Computed values

We ran DFT-PBE on the (010) surface of Li2CuO2 (lithium cuprate) (Immm) (film thickness 5.5 Å) and found that its near-Fermi-level density of states (DOS, window half-width ≈ 0.2 eV) is 0.685 states/eV per atom.
When the (11-20) 6R-calcium disilicide surface (film thickness 7.8 Å) is calculated with PBE+D3, the near-Fermi-level density of states (DOS, window half-width ≈ 0.2 eV) is 0.278 states/eV per atom.
We ran DFT-PBEsol on PtSeTe (P3m1) and found that its near-Fermi-level density of states (DOS, window half-width ≈ 0.2 eV) is 0.335 states/eV per atom.
When Ti2GaAl (Pmmm) is calculated with DFT (r2SCAN), the near-Fermi-level density of states (DOS, window half-width ≈ 0.2 eV) is 0.708 states/eV per atom, the G_H is 81.25 GPa and the isotropic Young's modulus in the Voigt–Reuss–Hill (VRH) scheme is 200.2 GPa.